First-principles data

crystal & space group & case & method & remark & result \\
\hline
strontium silicide SrSi2 & P-3m1 & (11-20) surface plane, film 9.9 angstroms in thickness & vdW-DF-cx & doubtful: it includes the strain energy of another functional's geometry & surface energy 0.84 J/m2 \\
L10 ZnNi & - & (110) surface plane, film 7.7 angstroms in thickness & DFT (PBE) & - & electron work function 4.47 eV \\